Computed values

formula & case & functional & ¹³C isotropic hyperfine parameter a_iso [MHz] & ¹³C anisotropic hyperfine parameter b (A∥ = a + 2b) [MHz] & net spin within the atom's Voronoi cell [electrons] & atomic s spin population ρ_s (PAW sphere) [electrons] & net p-electron spin within the atom's projector augmented-wave sphere [electrons] \\
\hline
4H-SiC & substitutional Cl impurity at the C site next to a substitutional Al impurity at the Si site (Cl_{C}–Al_{Si}), 4H polytype, charge +1, spin 1/2, on the hexagonal site of C and the hexagonal site of Si, about Cs symmetry, nucleus: C with 4 Si at 1.86 to 1.90 Å, 4.37 Å from the atom with the most spin, mean of 2 alike & HSE06 & 23.5 & 1.10 & 0.013 & 0.004 & 0.005 \\